DFT results

We ran DFT (r2SCAN) on Sc diffusion via vacancies in tetragonal Ru2Al3 intermetallic in I4/mmm (substituting for Ru, as a complex with a vacant Ru site) (remark: not checked against measurements; a structure wasn't relaxed in its final electronic state; an upper bound; activation energies built on it missed their lab check) and found that its migration barrier within the (001) plane is 3.14 eV, its E_m (3D), upper bound is 8.86 eV and its E_saddle,max (solute hops) − E_min (solute–vacancy pair) is 2.52 eV.
When a Si atom (bonded to 3 O at 1.61 to 1.63 Å and 1 Si at 2.32 Å; bonded to the added O; 1.3 Å into the amorphous SiO2 from the interface) at a Si dangling bond (backed by two O and one Si) with added OH (charge 0; 1.6 Å into the amorphous SiO2 from the interface) in a stack of Si(110) with an overlayer of SiO2 is calculated with r²SCAN ΔSCF on HSE06 geometries (remark: atoms' shifts narrowly missed their lab check; one small model of the interface; the frozen core made Si's shifts 12% too large in test molecules), the ΔE_B(Si 2p) relative to the same atom in the defect-free system is 0.40 eV.
When a N atom occupying an O lattice site paired with a N atom occupying an O lattice site in monoclinic ZrO2 (charge +2, spin 1, on the O site with 3 Zr at a mean 2.09 Å and the O site with 3 Zr at a mean 2.09 Å, about C1 symmetry, nucleus: Zr with 6 O at 2.03 to 2.31 Å and 1 N at 2.35 Å, 3.13 Å from the atom with the most spin) is calculated with PBEsol on HSE06 geometries (remark: the ground state is unsure; the isotropic part lacks core polarization), the anisotropic component (A∥ − A_iso)/2 of the ⁹¹Zr hyperfine tensor is -4.09 MHz.
When NH2 adsorbate on Ru(0001) predosed with 1.3 cod per square nanometre (1.59 nm² cell, cod: 1,5-cyclooctadiene) is calculated with r²SCAN+rVV10//rev-vdW-DF2 (remark: the same calculation in rev-vdW-DF2 missed its lab check on clean surfaces; the clean surface's cell may differ in width), the change in adsorption energy relative to the clean surface (positive = weaker binding) is 0.16 eV.
We ran r²SCAN on r²SCAN+rVV10 geometries on a surface O atom (bonded to 2 H and Hf; donating an H bond to Cl, donating an H bond to O; 0.3 Å below the adsorbate-free surface's top heavy atom) beside reacted Si2Cl6 (split into Cl4Si2 (on O) and 2 × Cl (on Hf)) on hydroxylated monoclinic HfO2(-111), with 2.3 terminal OH, 2.3 bridging OH and 2.3 H2O per nm² (coverage 0.76 per nm²) (remark: other products may be lower) and found that its ground-state Bader charge of O is -1.30 e and its Bader charge of O with the core hole (hole charge included) is -0.88 e.
When an O atom (neighbours Ga at 1.81 Å (which has 4 O), Zn at 1.91 Å (4 O), In at 2.24 Å (5 O); 3.52 Å from the defect) at an O vacancy holding one H (charge -1; as H on metal; the missing O was bonded to 2 In and 2 Zn; nearest metals In at 1.7 Å, In at 2.1 Å, Zn at 2.3 Å, Zn at 2.3 Å and In at 3.2 Å) in amorphous In-Ga-Zn oxide (In:Ga:Zn = 4:2:3) is calculated with r²SCAN ΔSCF (remark: not checked against measurements; a learned potential made the glass; metals trap two of the electrons, and in HSE06 such forms are almost never as stable as charge +1; without the cell's charged background, about 0.2 eV higher per unit of positive charge), the core-electron binding energy shift ΔCEBE of O 1s from the O mean in the defect-free film is -0.32 eV.
We ran hybrid DFT (HSE06) on the F_O defect in a-In-Ga-Zn-O with a cation ratio of In:Ga:Zn = 10:1:1 (averaged across 3 sites where the replaced O has 3 In neighbours) (remark: a learned potential made the glass; not checked against measurements; the sites that gave a value needn't be typical; some of the neutral vacancies are shallow in r2SCAN, and may ionise in a larger cell) and found that its Fermi level, counted upwards from the conduction band minimum, at which the ion takes two electrons and parts into a neutral O vacancy and a distant ion (charge +1) is 0.82 eV.
We ran DFT (PBEsol) on the band of the antisymmetric Ga-N stretch of NH bonded to three Ga (11 modes per cell) on GaN(10-10), with one F on each top Ga and one H on each top N (in-plane cell area of 1.0 nm²) (remark: not checked against measurements; less sure, as it couples to atoms that were held) and found that its IR band intensity per simulation cell (electric field along the surface normal) is 1.8 km/mol.